Calculations on a LaPb(001) slab [No. 141] (11.0 Å film) with DFT-HSE06 yield a density of states within about 0.2 eV of the Fermi level of 0.614 states/eV per atom. With DFT-r2SCAN, we obtain for LaNi2PN [Cmcm] a formation energy of -0.97 eV per atom. Calculations on InGeTe3 [No. 162] with SCAN+rVV10 (remark: doubtful) yield a hole mass (harmonic mean over directions) of 0.268 m_e. Calculations on a Sn-for-Ge substitution (3-fold site) in GeC [No. 187] (1 in 16) with rSCAN yield a calculated widest gap near the Fermi level of 0.735 eV and a calculated gap between filled and empty levels of 0.735 eV. With rMS-RPBEl, we obtain for Fe2PtPdSi2 [P4mm] a density of states within about 0.4 eV of the Fermi level of 0.578 states/eV per atom, a spin polarisation near the Fermi level of -67.07 % and a largest spin moment on one atom of 2.026 μB. With optB88-vdW, we obtain for the (110) surface of VFe4Pt5 [P4/mmm] (7.6 Å film) (remark: doubtful) a work function of 4.74 eV. With HSE06+D3, we obtain for an atomically thin sheet of Zr2Sn3S7Se3 [No. 8] (1 layer) an ionization energy of 6.81 eV. Calculations on a Ni2AuIn4(10-11) slab [No. 166] (10.7 Å film) with DFT (LDA) yield a density of states within about 0.2 eV of the Fermi level of 0.459 states/eV per atom. With TASK, we obtain for TlInZrBr6 [No. 146] an electron effective mass of 1.86 electron masses. Calculations on the (110) surface of Hf5Co4Zn [P4/mmm] (8.9 Å film) with DFT-PBEsol yield a magnetic moment of 0.06 μB per atom. With DFT (LDA), we obtain for Ti2AlSn [No. 123] a density of states within about 0.4 eV of the Fermi level of 0.796 states/eV per atom. With DFT (LDA), we obtain for an atomically thin sheet of As2SSe2 [No. 166] (2 layers) an ionization energy of 5.41 eV. With rVV10, we obtain for a neutral H interstitial in YAlSn2 [No. 123] (32-atom cell, from the pure elements) (remark: doubtful: it includes the strain energy of another functional's geometry) a formation energy of 0.87 eV. Calculations on a Cu-for-Cd substitution (site 5 of 7) in Cd7Se6Te [No. 160] (1 in 21) with BEEF-vdW (remark: doubtful) yield a net spin moment of the cell of 0.400 μB and a largest spin moment on one atom of 0.080 μB. With DFT-HSE06, we obtain for antifluorite Li2S [No. 225] a calculated band gap of 4.34 eV. Calculations on a RuPdAs(110) slab [No. 216] (12.1 Å film) with DFT-HSE06 yield a calculated band gap of 0.00 eV. With DFT-PBEsol, we obtain for a (10-10) surface slab of Pd4Cu3Ga2 (about 7 Å thick (on the ordered crystal's own axes)) a work function of 4.66 eV. Calculations on W2Si3Ge [No. 38] with DFT-r2SCAN yield a formation energy of -0.18 eV per atom. With MACE-MPA-0 (machine-learned potential), we obtain for Ag substituting for Zn in ZnAl2GeN4 [I-42m] (1 in 5) a substitution energy of 2.47 eV. Calculations on Co3PdNi4 [No. 160] with DFT-r2SCAN yield a density of states within about 0.4 eV of the Fermi level of 1.048 states/eV per atom, a spin polarisation near the Fermi level of -72.42 % and a largest spin moment on one atom of 2.046 μB. With r²SCAN+D3(BJ), we obtain for CaYPd4Al2 [No. 187] a formation energy of -0.87 eV per atom. Calculations on a La2Cu2GeSn(11-20) slab [No. 187] (6.6 Å film) with DFT (LDA) yield a calculated band gap of 0.00 eV. Calculations on B6P5N [P-62m] with GFN1-xTB (tight binding) yield a hole mass (harmonic mean over directions) of 0.295 m_e and a highest zone-centre vibration of the computed cell of 1087 cm⁻¹. With MACE-MPA-0+D3(BJ) (machine-learned potential), we obtain for a neutral Te vacancy (site 1 of 3) in Sb2SSeTe [P1] (30-atom cell, from the pure elements) a formation energy of 1.04 eV. Calculations on a neutral Cr antisite on the Co site in CrMnCoSi [No. 216] (32-atom cell) with DFT-r2SCAN (remark: doubtful: the run may have ended in a false, metastable or unconverged electronic or spin state) yield a largest spin moment on one atom of 3.436 μB. Calculations on a P-for-O substitution (site 5 of 5) in Lu2Si2O7 [No. 11] (1 in 28) with mBJ yield a calculated gap between filled and empty levels of 2.733 eV. Calculations on orthorhombic perovskite LaVO3 with PBEsol+DMFT (remark: not the ground state) yield a largest lasting moment of a d shell in the paramagnet of 1.886 μB and a largest instantaneous moment of a d shell of 2.122 μB. Calculations on Cs3Rb2AuBi2 [No. 166] with DFT-r2SCAN yield a lattice constant a of 6.436 Å, a lattice constant c of 30.38 Å, a density of 5.414 g/cm³, a mean distance to the nearest neighbour of 3.437 Å and a shortest distance between two atoms of 2.756 Å. With DFT-r2SCAN, we obtain for a neutral vacancy on the Pt sublattice (next to 6 Al, 2 Pt, 2 Ta and 2 Ti) in TiTaPt2Al4 [No. 25] (32-atom cell, from the pure elements) a formation energy of 2.92 eV. With DFT-r2SCAN, we obtain for a neutral vacancy on the N sublattice (next to 1 Cr and 5 Nb) in Nb2CrRuN2 [No. 99] (24-atom cell, from the pure elements) a formation energy of 2.12 eV. With DFT-HSE06, we obtain for N substituting for O (6-fold site) in Sr6NbO8 [I4/mmm] (1 in 16) a density of states within about 0.4 eV of the Fermi level of 0.241 states/eV per atom. With DFT-r2SCAN, we obtain for a SrAgIn(10-10) slab [No. 189] (20.2 Å film) a mean distance to the nearest neighbour of 3.048 Å, a distance between the film's outermost nuclei of 19.23 Å and a shortest distance between two atoms of 2.917 Å.